Computed values

| compound | space group | theory | remark | ΔH_mix relative to Pb₄S₃Se (Pmmm) and Sn₄S₃Se (Pmmm) [meV/atom] |
|---|---|---|---|---|
| orthorhombic Pb₃SnS₃Se | #47 | HISS+SOC | doubtful: the cell and its end members may not have kept one structure | 2.803 |